Calculations on a Bᵢ center in cubic ordered InAs₀.₂₅P₀.₇₅ [P-43m] (ordered compound, μ_i set to the pure elements) with r2SCAN+rVV10 with HSE06 band edges (remark: a lower state may be missing; not checked against measurements) yield a ΔH_f (E_F = E_VBM + E_g/2) of 3.18 eV and a favoured charge state with the Fermi energy at the middle of the band gap of 1 e.

Calculations on a Wᵢ center in alpha-Ge (chemical potentials referenced to the elemental phases) with rev-vdW-DF2 with HSE06 band edges (remark: an unsure finite-size correction; a lower state may be missing; not checked against measurements) yield a ΔH_f (E_F = E_VBM + E_g/2) of 4.77 eV and a favoured charge state with the Fermi energy at the middle of the band gap of 0.00 e.

With hybrid DFT (HSE06), we obtain for a F_Si center in B20 RuSi (chemical potentials referenced to the elemental phases) (remark: an unsure finite-size correction; not checked against measurements) a ΔH_f (E_F = E_VBM + E_g/2) of 2.81 eV, a favoured charge state with the Fermi energy at the middle of the band gap of -1 e, a defect formation energy at the valence band maximum (q = +1) of 2.60 eV and a defect formation energy at the valence band maximum (q = -1) of 3.19 eV.

With r2SCAN with HSE06 band edges, we obtain for a Mo_Al center in monoclinic ordered Ga₀.₁₂₅Al₀.₈₇₅N [Cm] (ordered alloy, Wyckoff 4b, NN: 4 N, d_avg = 1.89 Å, Δμ_i = 0 vs. pure elements) (remark: not checked against measurements) a ΔH_f (E_F = E_VBM + E_g/2) of 4.51 eV and a favoured charge state with the Fermi energy at the middle of the band gap of 1 e.

Calculations on an Alᵢ center in t-Te (chemical potentials referenced to the elemental phases) with rev-vdW-DF2 with HSE06 band edges (remark: an unsure finite-size correction; a lower state may be missing; not checked against measurements) yield a ΔH_f (E_F = E_VBM + E_g/2) of 0.63 eV and a favoured charge state with the Fermi energy at the middle of the band gap of 2 e.

Calculations on interstitial Na in zinc-blende GaAs [F-43m] (with the pure elements as reservoirs) with hybrid DFT (HSE06) (remark: a lower state may be missing; not checked against measurements) yield a ΔH_f (E_F = E_VBM + E_g/2) of 0.77 eV, a favoured charge state with the Fermi energy at the middle of the band gap of 1 e and a defect formation energy at the valence band maximum (q = +1) of 0.09 eV.

With hybrid DFT (HSE06), we obtain for a S_Se center in monoclinic As₂Se₃ [P2₁/c] (Wyckoff site 4e with 2 As neighbors at an average distance of 2.41 Å, chemical potentials set to those of the pure elements) (remark: not checked against measurements) a ΔH_f (E_F = E_VBM + E_g/2) of -0.07 eV, a favoured charge state with the Fermi energy at the middle of the band gap of 0.00 e and a defect formation energy at the valence band maximum (q = 0) of -0.07 eV.

Calculations on a Br_Se center in orthorhombic GeAsSe [Pnna] (chemical potentials referenced to the elemental phases) with rev-vdW-DF2 with HSE06 band edges (remark: not checked against measurements) yield a ΔH_f (E_F = E_VBM + E_g/2) of 0.36 eV and a favoured charge state with the Fermi energy at the middle of the band gap of 1 e.

With hybrid DFT (HSE06), we obtain for Ta on C's site in 4H-SiC [P63mc] (on the 2a site with 4 Si neighbours at a mean 1.89 Å, with the pure elements as reservoirs) (remark: a hybrid suits this metal reservoir poorly; not checked against measurements) a ΔH_f (E_F = E_VBM + E_g/2) of 8.63 eV, a favoured charge state with the Fermi energy at the middle of the band gap of 1 e, a defect formation energy at the valence band maximum (q = +3) of 5.38 eV, a defect formation energy at the valence band maximum (q = +2) of 5.78 eV, a defect formation energy at the valence band maximum (q = +1) of 7.06 eV and a defect formation energy at the valence band maximum (q = 0) of 9.49 eV.

With r2SCAN with HSE06 band edges, we obtain for an Alᵢ center in corundum-type Ga₂O₃ (chemical potentials referenced to the elemental phases) (remark: a lower state may be missing; an unsure finite-size correction; not checked against measurements) a ΔH_f (E_F = E_VBM + E_g/2) of -3.42 eV and a favoured charge state with the Fermi energy at the middle of the band gap of 3 e.

With r2SCAN with HSE06 band edges, we obtain for an Oᵢ center in sphalerite ZnSe (chemical potentials referenced to the elemental phases) (remark: a lower state may be missing; not checked against measurements) a ΔH_f (E_F = E_VBM + E_g/2) of 0.28 eV and a favoured charge state with the Fermi energy at the middle of the band gap of 0.00 e.

With r2SCAN with HSE06 band edges, we obtain for Pd on Si's site in beta-Si3N4 [P63/m] (with the pure elements as reservoirs) (remark: not checked against measurements) a ΔH_f (E_F = E_VBM + E_g/2) of 7.91 eV and a favoured charge state with the Fermi energy at the middle of the band gap of -1 e.